α-cristobalite SiO2(101) slab with single (Q3) silanols at a coverage of 4.9 nm⁻², C atom (in C8H12HfNO2; bonded to H, 2 C and Hf; one of 5 alike) of the adsorbed product of the step O-Hf(C5H5)(NMe2)2* + HCOOH → O-Hf(C5H5)(NMe2)(O2CH)* + HNMe2 (earlier: HfCp(NMe2)3 binds at O-H and loses NMe2 as HNMe2), coverage 0.61 per nm² | r2SCAN on r2SCAN+rVV10 geometries (remark: the product may have lower forms) | Bader atomic charge q(C) in the electronic ground state: -0.20 e | Q_Bader of C (final state, incl. core-hole charge): -1.26 e | screening electrons gained by the adsorbate with the core hole (Bader count, which overstates charge transfer): 0.09 | spread of initial-state C 1s binding-energy shifts over like sites (maximum minus minimum): 0.09 eV
Ru(0001)-(2×2) with 0.25 ML of O in hcp sites, C atom (in C2H5; bonded to 2 H and C, and to 2 Ru of the surface) of the adsorbed product of the step ZnEt2 → ZnEt* + Et*, coverage 0.99 per nm² | r2SCAN on r2SCAN+rVV10 geometries (remark: the product may have lower forms) | Bader atomic charge q(C) in the electronic ground state: -0.22 e | Q_Bader of C (final state, incl. core-hole charge): -1.11 e | screening electrons gained by the adsorbate with the core hole (Bader count, which overstates charge transfer): 0.73